DFT results

| compound | case | theory | remark | result |
|---|---|---|---|---|
| amorphous phase of SrTiO3 | reaction Ti-O + H2O → Ti-OH + H-O of one molecule with one Ti-O bond, at one 1.78 Å bond picked as typical, with the attacked Ti bonded to 4 O, and the leaving O to 1 Ti and 3 Sr at angles of 99°, 108° and 133° to the bond, in the product | r²SCAN+rVV10 | a learned potential made the glass; other bonds change too; the attacked bond doesn't fully break | internuclear distance r between the attacked titanium and the leaving oxygen 2.01 angstrom; separation between the Ti under attack and the incoming molecule's O 2.09 angstrom; O–H distance (O from the molecule, H the transferred atom) 2.57 angstrom; distance of the transferred hydrogen atom from the leaving oxygen atom 1.03 angstrom |
| amorphous phase of TiO2 | reaction Ti-O + NH3 → Ti-NH2 + H-O of one molecule with one Ti-O bond, product structure, from one representative bond of length 1.92 Å between the attacked Ti (bound to 6 O) and the departing O (bound to 3 Ti, at 97° and 155° to the bond) | r²SCAN+rVV10 | a learned potential made the glass; other bonds change too; the attacked bond doesn't fully break | internuclear distance r between the attacked titanium and the leaving oxygen 1.93 angstrom; separation between the Ti under attack and the incoming molecule's N 2.13 angstrom; N–H distance (N from the molecule, H the transferred atom) 3.28 angstrom; distance of the transferred hydrogen atom from the leaving oxygen atom 0.98 angstrom |